DFT results

[HSE06] SnSi5 (I-4m2), +3.6% uniaxial strain along [110], other dimensions held: calculated band gap = 0.8 eV
[HSE06] NaS3 (Imm2): calculated band gap = 0.0 eV
[rVV10] ordered TeOI₃.₅Br₀.₅ (P1, #1): calculated band gap = 1.4 eV
[HSE06] TaPt₂ (Cmcm, #63), -1.5% [100] uniaxial strain: calculated band gap = 0.0 eV